Simulation summary

| Formula | System | Theory | Remark | log10 of the Ru(0001)/SiOCH uptake rate ratio at 250 °C | log10 of the Ru(0001)/SiOCH uptake rate ratio at 350 °C |
|---|---|---|---|---|---|
| adsorbate-free Ru(0001) against model SiOCH (methylated a-SiO2, 2.8 Si-bound CH3 and 1.4 OH per square nanometre) | initial uptake of bis(ethylcyclopentadienyl)ruthenium after the inhibitor 3-hexyne (100 Pa; a layer with a one-molecule gap in each cell wherever it stays), precursor gas at 10 Pa | transition-state theory on optB88-vdW//r²SCAN+rVV10 (no better than guessing on published processes) | r2SCAN+rVV10 missed its lab check on sticking probabilities; first steps on ideal surfaces, not a film's selectivity; one patch of a glass that a learned potential made; the slab may have a lower form; this approach missed its lab check on selectivity; uptake on Ru(0001) is rough; uptake on SiOCH may be too high | 9.2 | 6.9 |